{"formula": "La2PbSnS6", "sg": "P21/c", "case": "uniaxial [100] strain of -3.6%", "xc": "PBEsol", "calculated band gap [eV]": 0.00}
{"formula": "Li2NbBiO6", "sg": "R3", "case": "uniaxial [0001] strain of +1%", "xc": "HSE06@PBE", "calculated band gap [eV]": 3.02}